Q: What does r²SCAN give for Sn₃SiGe₄ (space group Pmm2, no. 25) (at 1.5 GPa)?
A: The mean density of states in a window of roughly ±0.2 eV centred on EF is 0.034 states/eV per atom.

Task: estimate the r²SCAN result for RbGaBr₃ (rubidium gallium bromide) (space group C2/m, no. 12).
Answer: average electron effective mass 0.71 mₑ

Q: What does r²SCAN give for Sc₂TaPt₃ intermetallic (space group Immm, no. 71)?
A: The formation energy per atom is -1.07 eV per atom.

Task: estimate the r²SCAN result for rock-salt ZnO (space group Fm-3m) (+1% uniaxial strain along [001], other dimensions held).
Answer: elastic strain energy 0.763 meV per atom and uniaxial normal stress (compression negative) 2.466 GPa